First-principles data

| Formula | Case | Functional | Remark | Effective coordination number (ECoN) of Nd | Largest Nd displacement magnitude u_max from ideal positions [Å] | Mean Ti–X distance (X = bonded atom) [Å] | Shortest nearest-neighbour bond length at Ti sites [Å] | Effective coordination number (ECoN) of Ti | Largest Ti displacement magnitude u_max from ideal positions [Å] |
|---|---|---|---|---|---|---|---|---|---|
| perovskite SrTiO3 with 3 Nd for Sr and 3 Al for Ti in 8 formula units | one quasi-random cell, stress-free, space group P1 | r2SCAN+rVV10 | not checked against measurements | 10.2 | 0.19 | 1.945 | 1.912 | 6 | 0.03 |